DFT results

| formula | system | functional | remark | result |
|---|---|---|---|---|
| (2×2)-O/Ru(0001) (0.25 ML, hcp hollow) | surface Ru atom (bonded to O and 9 Ru, and to 2 C and W of the adsorbate; 0.9 Å below the adsorbate-free surface's top heavy atom; one of 3 alike) beside intact adsorbed W(CO)6, θ = 0.99 nm⁻² | r2SCAN ΔSCF on r2SCAN+rVV10 geometries | its lab check passed, but had no case like this; at best metastable, as a reacted form is lower | EB(Ru 3d5/2) (EF = 0, calibrated to one experimental line) 280.16 eV; Ru 3d5/2 chemical shift referenced to the substrate's own Ru 3d5/2 line 0.17 eV; initial-state component of the Ru 3d5/2 binding energy shift with respect to the substrate line 0.21 eV; final-state contribution to the Ru 3d5/2 core-level shift relative to the substrate peak -0.04 eV |
| pristine RuAl (110) facet | surface Ru atom (bonded to H, 6 Al and 4 Ru; 0.1 Å above the adsorbate-free surface's top heavy atom) beside intact adsorbed Pt(MeCp)Me3, θ = 1.00 nm⁻² | RPBE ΔSCF on r2SCAN+rVV10 geometries | its lab check passed, but had no case like this; partly dissociated, with a bond stretched by over 18%; its calibration, in a metal, may not carry over; at best metastable, as a reacted form is lower | EB(Ru 3d5/2) (EF = 0, calibrated to one experimental line) 278.57 eV |